Calculated properties

the aqueous reaction H2O2 + Zn(OH)(SH)(H2O)2 → H2O + Zn(OH)(OSH)(H2O)2, undissociated molecules at 1 mol/L in pure water, no explicit solvent
functional: r²SCAN-D4/SMD//B3LYP-D4
remark: checked against only a few measurements
free energy of reaction ΔGr (T = 25 °C): -150.2 kJ mol⁻¹

aqueous reaction with reactants HF and Cd(OH)(SH)(H2O)2 and products H2S and CdF(OH)(H2O)2, undissociated species, c = 1 mol/L, pure H2O as implicit solvent only
functional: ωB97M-V/C-PCM//B3LYP-D4
remark: checked against only a few measurements
free energy of reaction ΔGr (T = 25 °C): 28.2 kJ mol⁻¹